DFT results

SnSiSe3 (P21/c) | r2SCAN+rVV10 | layer thickness between outermost nuclei 7.41 Å | layer spacing in the crystal 7.22 Å | shortest contact between layers 3.74 Å
AuAt (C2/m) | r2SCAN+rVV10 | layer thickness between outermost nuclei 3.99 Å | layer spacing in the crystal 6.78 Å | shortest contact between layers 3.96 Å